Task: estimate the r2SCAN shifted to the HSE06 gap result for CdTl2CsF5 in Immm.
Answer: direct absorption onset at α = 1 μm⁻¹ 4.92 eV, calculated onset energy in excess of the band gap E_g 0.39 eV, direct absorption onset at α = 10 μm⁻¹ 5.08 eV, linear absorption coefficient (direct transitions, 589 nm) 0.00 per μm and limiting efficiency of a 0.5-micrometre-thick solar cell based on the direct absorption spectrum 0.0 %

Task: estimate the r2SCAN+rVV10 shifted to the HSE06 gap result for NaCaPuBr6 in P-31c.
Answer: direct absorption onset at α = 1 μm⁻¹ 5.21 eV, calculated onset energy in excess of the band gap E_g 1.74 eV, direct absorption onset at α = 10 μm⁻¹ 5.83 eV, linear absorption coefficient (direct transitions, 589 nm) 0.00 per μm and limiting efficiency of a 0.5-micrometre-thick solar cell based on the direct absorption spectrum 0.2 %